Calculated properties

non-crystalline InGaZnO4 formed by cooling at 3 kelvin per picosecond, Ga atom (neighbours O at 1.78, 1.81, 1.86 and 2.00 Å; nearest metal Ga at 2.76 Å; 3.74 Å from the defect) at an O vacancy (charge +2; the missing O was bonded to 2 In, 1 Ga and 1 Zn; nearest metals Zn at 2.0 Å, In at 2.4 Å, Ga at 2.6 Å, In at 2.8 Å and Zn at 3.2 Å) | r2SCAN meta-GGA (remark: such values missed their lab check; a learned potential made the glass) | gallium-71 quadrupolar coupling C_Q: 34.2 MHz | asymmetry ηQ of the quadrupole coupling tensor: 0.74